DFT results

2H-zinc sulphide; HSE03; computed smallest direct gap: 3.323 eV [experiment: band gap 3.91 eV (2H, 2 K, gap at Gamma)]
calcite CaCO3 (R-3c), at 6 GPa; PBE0@PBE; computed smallest direct gap: 8.197 eV
Pb2HfTiO6 (I4mm), pressurized to 5 GPa; r²SCAN; computed smallest direct gap: 3.006 eV
aluminium tantalate (AlTaO4) (P-4m2), pressurized to 4.5 GPa; HSE06@PBE; computed smallest direct gap: 5.092 eV